DFT results

| Formula | Space group | Case | Method | Remark | Result | observed |
|---|---|---|---|---|---|---|
| V6SiAs | Pm-3 | ε_[001] = -1.5%, uniaxial | DFT (PBE) | - | density of states within about 0.2 eV of the Fermi energy 1.043 states/eV per atom; energy difference ΔE with respect to the unstrained lattice 2.300 meV atom⁻¹; σ (uniaxial, tension positive) -3.986 GPa | - |
| calcium titanate (CaTiO3) | P4mm | same cell size and shape as PbTiO3 | GW (G0W0 from PBE) | - | calculated minimum direct energy gap 4.915 eV | unstrained CaTiO3 (orthorhombic perovskite, Pnma): smallest direct gap 3.5 eV (Gamma-Gamma, approximate) |
| AlGaAu6Cl12 | R-3m | - | SevenNet-l3i5 (machine-learned potential) | doubtful: it relaxed to a cell whose proportions differ from the given one's by over 8% | average volume per atom 27.2 A^3/atom | - |
| W2ZnCdO8 | P2 | +3% equibiaxial strain in (010) | DFT (PBEsol) | - | calculated minimum direct energy gap 2.915 eV | - |
| AgAu | P-6m2 | - | WC | - | density of states within about 0.2 eV of the Fermi energy 0.300 states/eV per atom | - |
| FePdNi2 | Pmm2 | +1.5% shear strain between [010] and [100] | PET-OMat-S (machine-learned potential) | - | energy difference ΔE with respect to the unstrained lattice 0.971 meV atom⁻¹; shearing stress (τ) 1.697 GPa | - |
| 8H-silicon carbide | - | - | r2SCAN meta-GGA | - | harmonic mean of the directional hole effective masses 0.594 m₀ | SiC (6H, P63mc): hole mass 1 m_e (single overall value) |
| lutetium niobate (LuNbO4) | P-4m2 | - | PW91 | doubtful | conduction-band effective mass 0.59 m₀ | - |